First-principles data

Within r2SCAN meta-GGA, H at the (11-21)[1-100] symmetric tilt grain boundary in hcp Ru (interstitial, 1.19 solute atoms per nm²) (remark: the solute's site lies off the boundary plane) is found to have a shortest hydrogen-ruthenium distance of 1.85 Å, a Bader partial charge on the H solute of -0.22 e and a normal expansion relative to the clean grain boundary of 0.02 Å.